HSE03 gives K6MgO4 (P63mc) a theoretical maximum gap around the Fermi energy of 2.884 eV and a theoretical HOMO-LUMO gap of 2.884 eV.